At the r2SCAN+rVV10//rev-vdW-DF2 level, dissociation of adsorbed Mo(C6H6) into Mo* and C6H6* on Mo(321) (remark: this method puts whole depositions too far uphill) shows a reaction energy E_rxn, non-interacting separate adsorbates of 0.16 eV.
According to HSE06 on r2SCAN geometries, an In atom (bonded to 5 O at 2.07 to 2.24 Å) in underdense amorphous InGaZnO4 of density 5.24 g/cm³ (non-defective cell, melt-quench realization 7) (remark: such values missed their lab check, which had only other elements; a learned potential made the glass) has a ¹¹⁵In C_Q of 214 MHz.
According to HSE06 on r2SCAN geometries, an O atom (bonded to 2 In and 2 Zn; 3.41 Å from the defect) at an O vacancy (charge 0; the missing O was bonded to 1 In and 3 Zn; nearest metals Zn at 1.7 Å, Zn at 1.9 Å, In at 2.2 Å, Zn at 2.4 Å and Zn at 3.1 Å) in amorphous In-Zn oxide (In:Zn = 1:3) (remark: such values missed their lab check; a learned potential made the glass; it may ionize in a larger cell) has a NQCC C_Q for ¹⁷O of 0.86 MHz.
According to r2SCAN, InGaZnO4 (R3m) with H on 2.78% of the O sites (1.4×10²¹ cm⁻³) (crystal with Ga and Zn in separate layers, periodic array of neutral dopants, site beside 1 Ga and 3 Zn, at the undoped r2SCAN lattice, second-lowest competing form, moved to the site beside 1 Ga and 3 In, site symmetry m) (remark: not checked against measurements) has an energy relative to the preferred form with site symmetry m of 0.48 eV, a mean bond distance between the hydrogen atom and its first neighbours of 2.212 Å, a smallest first-neighbour distance around hydrogen of 2.106 Å, a longest bond length around H of 2.455 Å and a H displacement from the substitutional site of 0.20 Å.